{"compound": "RuIrSiP", "space_group": "P21/c", "system": "(100) surface", "method": "r2SCAN meta-GGA", "work function [eV]": 5.39}
{"compound": "Hf2Ti5Al13", "space_group": "P4/mmm", "system": "(113) surface", "method": "r2SCAN meta-GGA", "work function [eV]": 4.22}